According to hybrid DFT (HSE06), the (001) facet of cubic ordered InP0.5As0.5 (space group P213, #198) (7.4 Å thick film) (remark: doubtful: the cells may differ in a second way, such as a distortion that only some of them made, so their differences needn't come from the stated change) has a calculated VBM–CBM gap of 1.96 eV.
According to PBE+D3(BJ), In3GaTeSe3 (space group Cm) has a bulk modulus B of 27 GPa.
According to rev-vdW-DF2, a sheet of W2S3Se (space group Cm) (1 layer) (remark: doubtful) has a conduction band minimum below the vacuum level of 3.52 eV.
At the DFT (r2SCAN) level, trigonal SbPbAsO6 (space group P312, #149) shows a cell volume per atom of 13.7 Å³ per atom.